First-principles data

[HSE06 on r²SCAN+rVV10 geometries] vacuum-separated ZrO2 (110) slab containing 6 cation planes and constructed from the tetragonal structure (space group P42/nmc), indices w.r.t. 3.6×3.6×5.2 Å cell, O swapped for 2 Cl on both sides, 1× per side per 26 Å² (remark: not checked against measurements): energy of the parent bulk crystal relative to the bulk monoclinic (P21/c) phase = 95.3 meV per cation
[HSE06 on r²SCAN+rVV10 geometries] polar o-phase (Pca21) Hf0.5Zr0.5O2 (101) film with 8 layers of metal ions and vacuum on both sides, clean slab, c as the polar axis, Hf layers alternating with Zr layers (remark: not checked against measurements): energy of the parent bulk crystal relative to the bulk monoclinic (P21/c) phase = 66.5 meV per cation, vacuum level on the side the polarization points toward minus that on the opposite side = -2.26 eV
[r²SCAN on r²SCAN+rVV10 geometries] a free-standing (001) film of 6 cation layers cut from polar orthorhombic (Pca21) HfO2, polar axis c, 1×2 cell, with 3 × (OH⁻ added on the positive face and H⁺ added on the negative face) per 52 Å² cell (remark: not checked against measurements): energy of the parent bulk crystal relative to the bulk monoclinic (P21/c) phase = 61.7 meV per cation